With a mean-field microkinetic model on r²SCAN+rVV10//rev-vdW-DF2 (worse than guessing on published processes), we obtain for thermal ALD of CoAl on Al/Co-terminated CoAl(110) from Co(Me-amd)2, then AlH3(N(CH3)3) (doses: 10 Pa for 2 s then 100 Pa for 10 s, with 5 s purges, Me-amd: N,N'-dimethylacetamidinate) (remark: this model missed its lab check; the model has no sink for the precursor's carbon, so any that stays limits growth; the precursor may be bound too weakly, as this method favours another spin; the slab's lower magnetic state isn't used; the cycles deposit an excess of the co-reactant's metal, with solid AlN favoured; the co-reactant alone keeps depositing its own metal) a net Al deposition per ALD cycle at 100 °C of 46000 atoms/nm², a net Co deposition per ALD cycle at 100 °C of 0.00 atoms/nm², a net Al deposition per ALD cycle at 300 °C of 17000 atoms/nm² and a net Co deposition per ALD cycle at 300 °C of 0.049 atoms/nm².
Calculations on a substitutional Fe impurity at the Zr site ($\mathrm{Fe_{Zr}}$) in monoclinic ZrO$_2$ (P2$_1$/c) (charge 0, spin 2, about C1 symmetry, nucleus: O with 1 Fe at 1.88 Å and 2 Zr at 2.10 Å, 1.88 Å from the atom with the most spin) with HSE06 (remark: the ground state is unsure) yield an isotropic hyperfine interaction with the oxygen-17 nucleus of -4.37 MHz, a ¹⁷O anisotropic HFCC A$_{aniso}$ (A∥ = A$_{iso}$ + 2A_aniso) of 4.32 MHz, an oxygen-17 quadrupole coupling constant (QCC) of -6.10 MHz, an asymmetry parameter η of 0.22, a site spin magnetisation (Voronoi-cell integration) of -0.043 electrons and an integrated s spin density inside the atomic PAW sphere of 0.001 electrons.
With ωB97M-V//r²SCAN+rVV10, we obtain for acetone adsorbed on dried amorphous SiO2, with strained, exposed Si and 1.4 free OH per nm² (coverage 0.69 per nm², intact) (remark: the same calculation in r2SCAN+rVV10 missed its lab check; one small patch, and a learned potential made the glass; the surface is metastable, as it has a lower form; at best metastable, as a reacted form is lower in r2SCAN+rVV10) an adsorption energy E$_{ads}$ (negative = exothermic) of -1.38 eV.
Calculations on a vacant Hf site ($\mathrm{Va_{Hf}}$) in m-HfO$_2$ (overall spin moment 0 μB when the defect charge is 0, 1 μB when it is -1) with DD-r²SCAN (remark: a lower electronic state was found; one vibration describes it poorly; such values missed their lab check) yield a Huang–Rhys S of the final charge state 0 after a vertical transition at the geometry of charge state -1 of 38, a ħΩ (charge 0, 0/-1 configuration coordinate) of 65 meV, a Huang–Rhys S of the final charge state -1 after a vertical transition at the geometry of charge state 0 of 140 and a ħΩ (charge -1, 0/-1 configuration coordinate) of 29 meV.
Calculations on Fe-doped polar orthorhombic HfO$_2$ (Pca2₁) with Fe on 18.8% of cation sites and charge-compensating vacancies on 4.69% of O sites (no applied stress, one SQS realization with cell contents Hf$_{26}$Fe$_6$O$_{61}$) with PBEsol (remark: the gap is narrow, which makes responses unsure) yield a mean static dielectric constant at fixed strain of 25.8, a static dielectric constant along the long a axis at fixed strain of 21.6, a static dielectric constant along b at fixed strain of 27.0 and a static k value along the polar c axis at fixed strain of 28.9.
With PBE0-D3(BJ)//ωB97X-D3(BJ), we obtain for the gas-phase ion-pair formation e⁻ + Co(CO)2(NO)(CNMe) → Co(CO)2(NO)⁺ + CNMe⁻ (as loosely held pieces) + e⁻ (CNMe: methyl isocyanide) (remark: not checked against measurements) a thermochemical threshold E$_{th}$(0 K) of 9.49 eV.
With PBE0-D3(BJ), we obtain for the gas-phase reaction AlH2(OSiMe3) → AlH + SiMe3(OH) a magnitude of the imaginary vibrational frequency at the first-order saddle point of 1561 cm⁻¹, an internuclear distance of the partially broken Al-H bond in the activated complex of 1.710 Å, an internuclear distance of the partially broken Al-O bond in the activated complex of 1.839 Å and a d$_{TS}$(O-H), forming bond of 1.288 Å.
Calculations on surface-bound IrF$_5$ on IrSi (011) in the b < a < c axis setting, Si-terminated with RPBE//rev-vdW-DF2 (remark: the same calculation in rev-vdW-DF2 missed its lab check; some starts fell apart, so it may be short-lived) yield an E$_{ads}$ (negative if bound) of -4.42 eV and a formation energy with Ir(s), HF(g) and H$_2$(g) as reference states of 1.69 eV.